DFT results

LAK on r2SCAN geometries predicts that an H atom (of a hydroxyl; nearest O at 0.979 and 1.93 Å; its O has In at 2.10 Å (which has 5 O), Zn at 2.17 Å (5 O), In at 2.41 Å (4 O)) at interstitial H (charge -1; as a hydroxyl; nearest metals Zn at 2.3 Å, In at 2.5 Å, Ga at 2.6 Å, In at 2.8 Å and In at 3.4 Å) in amorphous In-Ga-Zn-O (In:Ga:Zn = 3:2:1) (remark: such values missed their lab check, which had only other elements; a learned potential made the glass; it may ionize in a larger cell; metals trap two of the electrons, and in HSE06 such forms are almost never as stable as charge +1) has a quadrupole coupling C_Q of ²H of 0.256 MHz and a field-gradient asymmetry η of 0.02. HSE06 on r2SCAN geometries gives an H atom (of a hydroxyl; nearest O at 0.975 and 2.58 Å; its O has Zn at 1.96 Å (which has 4 O), In at 2.10 Å (5 O)) at interstitial H (charge -1; as a hydroxyl; nearest metals Zn at 2.4 Å, Zn at 2.5 Å, In at 2.5 Å, In at 2.9 Å and In at 3.3 Å) in amorphous In-Ga-Zn oxide (In:Ga:Zn = 5:1:3) (remark: such values missed their lab check, which had only other elements; a learned potential made the glass; it may ionize in a larger cell; metals trap two of the electrons, and in HSE06 such forms are almost never as stable as charge +1; includes a lasting rearrangement of the glass) a quadrupole coupling C_Q of ²H of 0.277 MHz and a field-gradient asymmetry η of 0.04. r²SCAN gives an H atom (of a hydroxyl; nearest O at 0.970 and 2.33 Å; its O has Ga at 2.00 Å (which has 6 O), In at 2.17 Å (4 O)) at interstitial H (charge -1; as a hydroxyl; nearest metals In at 2.6 Å, Ga at 2.6 Å, Ga at 2.8 Å, In at 2.8 Å and In at 3.1 Å) in amorphous In-Ga-Zn-O (In:Ga:Zn = 10:1:1) (remark: such values missed their lab check, which had only other elements; a learned potential made the glass; it may ionize in a larger cell; metals trap two of the electrons, and in HSE06 such forms are almost never as stable as charge +1; includes a lasting rearrangement of the glass) a quadrupole coupling C_Q of ²H of 0.288 MHz and a field-gradient asymmetry η of 0.06. r²SCAN predicts that an H atom (neighbours Zn at 1.79 Å (which has 3 O), In at 1.92 Å (4 O); nearest O at 2.84 and 2.86 Å) at an O vacancy holding one H (charge +1; as H on metal; the missing O was bonded to 1 In and 2 Zn; nearest metals Zn at 1.9 Å, In at 2.1 Å, Zn at 2.4 Å, Zn at 3.0 Å and Zn at 3.0 Å) in amorphous In-Ga-Zn-O (In:Ga:Zn = 1:3:6) (remark: such values missed their lab check, which had only other elements; a learned potential made the glass) has a quadrupole coupling C_Q of ²H of 0.034 MHz and a field-gradient asymmetry η of 0.75.